DFT results

| formula | case | method | computed Eg^dir [eV] |
|---|---|---|---|
| spinel CdAl2O4 | external pressure of 4 GPa | GLLB-SC | 5.174 |